* brookite (TiO2): HSE06 computed VBM–CBM gap 3.81 eV; vs measured: band gap = 3.0 eV (brookite)
* PdCd3, (111) film, about 7 Å thick, with Ag for the outermost Cd: WC computed VBM–CBM gap 0.00 eV
* Mg3Zn2HgO6 (C2, No. 5), (100) slab, 14.7 Å slab: PBE0+D4 EA 3.87 eV
* HfZrTi2O8 (I-4m2, No. 119), neutral O vacancy (site 1 of 2), 36-site supercell: PBEsol maximum host-atom displacement Δr_max 0.213 Å
* tiemannite (HgSe), (110) slab, 11.1 Å slab: HSE06 EA 4.88 eV
* Ca2PtZn (Amm2, No. 38): PBEsol electronic DOS in a window of about ±0.2 eV centered on the Fermi energy 0.555 states/eV per atom, mean Fermi velocity ⟨vF⟩ 4.962 10⁵ m/s
* InGaAsBi (R3m), (11-20) surface, 8.8 Å film: HSE06+D4 EA 3.61 eV
* TiSSe (R3m), sheet, 2 layers: LDA (remark: doubtful) EA 6.02 eV
* ordered GeS0.5Te0.5 (Cm, No. 8), (010) slab, 8.1 Å slab: revPBE (remark: doubtful: it includes the strain energy of another functional's geometry) surface energy 0.19 J/m2
* orthorhombic BaCl2 (Pnma): PBE+D3(BJ) ΔEf -2.80 eV/atom; vs measured: formation enthalpy = -197 kcal/mol (298 K)
* NaCl-type LuS, (001) slab, 15.9 Å slab: PET-OMAD-S (machine-learned potential) surface energy 0.29 J/m2
* Ti4AlSi4Ge3 (C2): PBE mean atomic volume 15.2 Å3/atom
* cubic Rb3Bi (Fm-3m): PET-MAD-S 1.6 (machine-learned potential) ΔEf -0.47 eV/atom
* TaWS2Se2 (P3m1, No. 156), As substitutional on S (next to 3 W), on 1 of 8 sublattice sites: PBE+D3(BJ) a 3.305 Å, cell length c 12.27 Å, mean distance between the dopant and its 3 nearest neighbours 2.543 Å, relative change in mean atomic volume 0.251 %
* Y4PN3 (Pm-3m): PBE bulk modulus B0 126 GPa
* Li2RhGa (F-43m, No. 216), (110) slab, 4.2 Å slab: PBE work function Φ 3.39 eV